## Cd$_{5}$TeSe$_{4}$ (space group #156)
r2SCAN with spin-orbit coupling results
r2SCAN Rashba fraction of the CBM spin texture: 0.00 %
r2SCAN VBM valley splitting: 0.000 meV

## Sc3P2S (space group Immm)
r²SCAN results
net magnetic moment μ: 0.00 μB per atom

## Fe3B4 (space group Immm), (112) surface, no spin
r²SCAN results
work function: 5.31 eV

## Hf$_{2}$Al$_{3}$ (space group #43)
r²SCAN results
elongation of the equilibrium crystal habit: 1.04
equilibrium crystal shape (ECS) flatness: 1.027
area fraction of the dominant facet family in the Wulff shape: 23 %
weighted surface energy of the Wulff shape: 1.95 J m⁻²
energy of formation of a 5 nm nanocrystal: -0.209 eV atom⁻¹
equilibrium morphology sphericity: 0.97

## TiVO$_{3}$ (space group #161)
r2SCAN+U+rVV10 results
E$_{form}$: -2.90 eV atom⁻¹

## WMo7 (space group R-3m), (11-20) surface
r²SCAN results
surface energy γ: 3.08 J m⁻²

## (103)-oriented Fe$_{2}$Co$_{3}$ surface (space group #139)
r²SCAN results
surface energy γ: 2.92 J m⁻²

## MgHfO3 (space group R3c)
r2SCAN+rVV10 results
volume: 11.3 A^3/atom

## MnV$_{15}$Si$_{8}$O$_{56}$ (space group #146)
r²SCAN results
ρ: 3.00 g cm⁻³
formation energy ΔE$_{cp}$ relative to the most competing phases: 78 meV/atom
atomization energy per atom: 5.90 eV atom⁻¹

## TmPt3 (space group Pm-3m), neutral Pt vacancy
r2SCAN with the RPA's correction results
platinum vacancy energy E$_{vac}$ with the random-phase approximation (RPA) correction: 2.03 eV

## MgZrO$_{3}$ (space group #148)
derived from HSE06, and from the study of self-trapping (r2SCAN, with the carrier's self-interaction removed), with any spin-orbit correction results
calculated bandgap with any SOC correction, minus the depth of the electron polaron level: 4.37 eV

## ScRh3B (space group Pm-3m)
r2SCAN+rVV10 results
net magnetic moment μ: 0.00 μB per atom